Computed values

Within DFT-HSE06, a Zn-on-Ga substitution next to a Zn-on-Ga substitution in wurtzite GaN (charge -1, spin 1/2, about Cs symmetry, nucleus: Ga with 4 N at 1.92 to 1.96 Å, 3.69 Å from the atom with the most spin, mean of 2 alike) is found to have a ⁶⁹Ga quadrupole coupling constant of -8.87 MHz, a quadrupolar asymmetry parameter η_Q of 0.20, a local spin population from Voronoi analysis of -0.002 electrons, a local s-channel spin population (PAW-sphere projection) of -0.001 electrons, a p-orbital spin population in the atom's PAW sphere of -0.002 electrons and a d-projected spin magnetization within the atom's PAW sphere of 0.001 electrons. Within PBEsol on HSE06 geometries, an Al-on-Ga substitution next to a Mg-on-Ga substitution in beta-Ga₂O₃ (charge +1, spin 1, on the Ga site with 6 O at a mean 2.00 Å and the Ga site with 6 O at a mean 2.00 Å, about C1 symmetry, nucleus: Ga with 4 O at 1.80 to 1.93 Å, 3.63 Å from the atom with the most spin) is found to have a ⁶⁹Ga quadrupole coupling constant of 25.8 MHz and a local spin population from Voronoi analysis of -0.003 electrons. A Ga-on-Sn substitution next to an O vacancy defect in rutile SnO₂ in P4₂/mnm, no. 136 (charge +2, spin 1/2, about Cs symmetry, nucleus: Ga with 5 O at 1.84 to 2.19 Å, part of the defect, 2.19 Å from the atom with the most spin) was studied in r2SCAN on HSE06 geometries, where its ⁶⁹Ga quadrupole coupling constant equals 36.0 MHz and its local spin population from Voronoi analysis equals -0.009 electrons. Within r2SCAN on HSE06 geometries, a Ga-on-Al substitution next to a Mg-on-Al substitution in theta-Al₂O₃ (charge +1, spin 1, on the Al site with 4 O at a mean 1.77 Å and the Al site with 6 O at a mean 1.93 Å, about C1 symmetry, nucleus: Ga with 4 O at 1.81 to 1.85 Å, part of the defect, 4.24 Å from the atom with the most spin) is found to have a ⁶⁹Ga quadrupole coupling constant of 17.0 MHz and a local spin population from Voronoi analysis of -0.001 electrons.